Compound  System  Functional  Remark  Result
In-Ga-O in the amorphous phase (In:Ga at. ratio 2:1)  Ga atom (bonded to 4 O; 3.09 Å from the defect) at interstitial H (charge +1; as a hydroxyl; nearest metals In at 2.5 Å, In at 2.7 Å, In at 2.7 Å, In at 2.8 Å and In at 2.9 Å)  r2SCAN meta-GGA  such values missed their lab check; a learned potential made the glass  quadrupole coupling C_Q of ⁷¹Ga 15.6 MHz; field-gradient asymmetry η 0.58
amorphous HfO2 with 6.7 OH per nm²  band of the O-H stretch of OH bonded to two Hf (one mode per cell) at the reacting site before the step O-H* + SiMe3(NMe2) → O-SiMe3* + HNMe2, 1.2 nm² cell  DFT (PBEsol)  one small patch, and a learned potential made the glass  mean length of the stretching bonds 0.969 Å
bare Ni(111)  ordered monolayer of the sulfonic acid C8H18O3S (R-SO3H → RSO3* + ½ H2, R = octyl), 3.21 molecules per nm², 1 per cell  rev-vdW-DF2  not checked against measurements; uncertain by about 0.2 μB  change in the ferromagnetic slab's spin moment on coating 0.2 μB per molecule
In-Ga-O in the amorphous phase (In:Ga at. ratio 1:5)  O atom (bonded to 3 Ga; 2.67 Å from the defect) at an O vacancy holding one H (charge +1; as H on metal; the missing O was bonded to 3 Ga; nearest metals Ga at 1.5 Å, Ga at 1.9 Å, Ga at 3.4 Å, Ga at 3.6 Å and Ga at 3.6 Å)  r2SCAN meta-GGA  not checked against measurements; a learned potential made the glass; includes a lasting rearrangement of the glass; without the cell's charged background, about 0.2 eV higher per unit of positive charge; with the core hole its sign may differ  initial-state O 1s binding-energy shift (relative to its element's mean in the defect-free film) 0.35 eV; initial-state O 1s binding-energy shift (relative to the same atom without the defect) 0.19 eV